At the PET-MAD-S 1.6 (machine-learned potential) level, tantalum-site molybdenum (site 2 of 7) in ordered Ta0.9375Nb0.0625 (space group Cmmm, orthorhombic) (site fraction 1/45) shows a substitutional energy of -0.39 eV.